{"compound": "CuAgNaF4", "space_group": "Pc", "system": "sheared by +6.75% between the [010] and [001] axes", "method": "PBEsol+U", "net magnetic moment [μB/atom]": 0.14}
{"compound": "Tl4MnInF9", "space_group": "Pmc21", "method": "r²SCAN", "net magnetic moment [μB/atom]": 0.33}
{"compound": "Ni2MnGa", "space_group": "Fm-3m", "system": "+4.5% biaxial strain in the (111) plane", "method": "rev-vdW-DF2", "net magnetic moment [μB/atom]": 1.01, "lab value": "unstrained Ni2MnGa (Fm-3m): saturation moment per atom 1.04 μB"}
{"compound": "Ni", "space_group": "Im-3m", "method": "r²SCAN", "net magnetic moment [μB/atom]": 0.62, "lab value": "Ni (bcc, Im-3m): saturation moment per atom 0.52 μB (film under 3.5 nm thick on GaAs(001))"}
{"compound": "VSSe", "system": "freestanding sheet", "method": "rSCAN", "net magnetic moment [μB/atom]": 0.32}
{"compound": "NiFeScSi3", "space_group": "I4/mmm", "method": "GGA-PBE", "net magnetic moment [μB/atom]": 0.00}
{"compound": "PbCrP", "space_group": "P21/c", "method": "GGA-PBE", "net magnetic moment [μB/atom]": 0.72}
{"compound": "Ru3O4", "space_group": "Fd-3m", "method": "LDA", "net magnetic moment [μB/atom]": 0.09}
{"compound": "AlPt2Co", "space_group": "R3m", "system": "at the lattice parameters of CoPt2Ni", "method": "GGA-PBEsol", "net magnetic moment [μB/atom]": 0.28}
{"compound": "TiNb2Mo3Co7", "space_group": "R3m", "method": "GGA-PBE", "net magnetic moment [μB/atom]": 0.13}
{"compound": "Pt6FeMn", "space_group": "Fm-3m", "method": "GGA-PBEsol", "net magnetic moment [μB/atom]": 1.10}
{"compound": "Cu3MgO4", "space_group": "P3m1", "method": "GGA-PBEsol", "remark": "doubtful", "net magnetic moment [μB/atom]": 0.03}
{"compound": "Co2SiGe", "space_group": "P4/mmm", "system": "[110] axis strained by +2%, remaining dimensions unchanged", "method": "vdW-DF2", "net magnetic moment [μB/atom]": 0.34}
{"compound": "SrFe2As2O8", "space_group": "R-3", "method": "r²SCAN", "net magnetic moment [μB/atom]": 0.61}
{"compound": "WCrN2", "space_group": "P-6m2", "method": "GGA-PBE", "remark": "doubtful", "net magnetic moment [μB/atom]": 0.37}
{"compound": "VReS2Se2", "space_group": "P-6m2", "method": "revPBE", "net magnetic moment [μB/atom]": 0.20}
{"compound": "CoLa2SiO6", "space_group": "P4/mmm", "method": "vdW-DF", "remark": "doubtful", "net magnetic moment [μB/atom]": 0.15}
{"compound": "HgNi4Fe3", "space_group": "Pmmm", "system": "(001) plane strained biaxially by -0.8%", "method": "GGA-PBE", "net magnetic moment [μB/atom]": 1.30}
{"compound": "EuFe4Co2Ge6", "space_group": "Cmcm", "method": "PBE+U", "net magnetic moment [μB/atom]": 0.07}
{"compound": "Zn4PtFeMn2", "space_group": "Pmmm", "system": "+1% [100] uniaxial strain", "method": "GGA-PBEsol", "net magnetic moment [μB/atom]": 1.06}
{"compound": "Pt5CoFe2", "space_group": "P4/mmm", "system": "at the lattice parameters of Fe2CoNi5", "method": "PW91", "net magnetic moment [μB/atom]": 0.97}
{"compound": "quadruple perovskite Ti4Cu3CaO12", "system": "(111) plane strained biaxially by +1.5%", "method": "GGA-PBEsol", "net magnetic moment [μB/atom]": 0.15}
{"compound": "NiLi2Na3O4", "space_group": "Pmn21", "method": "r²SCAN", "net magnetic moment [μB/atom]": 0.00}
{"compound": "Mn3TeO6", "space_group": "R-3", "system": "(11-20)-plane biaxial strain: -2.25%, cell clamped out of plane", "method": "r²SCAN", "remark": "not the ground state", "net magnetic moment [μB/atom]": 1.50}